When Cl incorporated on the C sublattice (Cl_C) in NaCl-type HfC (site fraction 1/16) is calculated with revPBE (remark: doubtful: it includes the strain energy of another functional's geometry), the ΔE_sub is 1.05 eV.
We ran PBEsol on Cs2NaAlH6 in Fm-3m and found that its volume per atom is 15.2 Å³/atom.
We ran rigid-ion Morse (force field) on monoclinic MgSiO3(100) in C2/m (20.8 Å thick film) and found that its surface energy per unit area is 1.23 J m-2.
When the (001) surface plane of wulfenite (PbMoO4) (12.3 Å thick film) is calculated with RPBE, the calculated minimum direct band gap is 2.829 eV.
We ran PBEsol on monoclinic Bi3SbSe3Te3 in Cm and found that its enthalpy of formation is -0.26 eV/atom.
We ran LDA on 2H-Ge(10-10) (H-passivated thin film, t = 6.9 Å) and found that its ionization energy is 4.04 eV.
We ran PET-MAD-S 1.6 (machine-learned potential) on Zr incorporated on the Ti sublattice (Zr_Ti) in rhombohedral TiTa2NbC4 in R3m (site fraction 1/4) and found that its ΔE_sub is 0.22 eV.
When a neutral missing O atom (v_O) (next to 1 Nb) in orthorhombic perovskite RbNbO3 (supercell size: 30 atoms, reference: pure elements) is calculated with r2SCAN, the formation energy is 5.43 eV.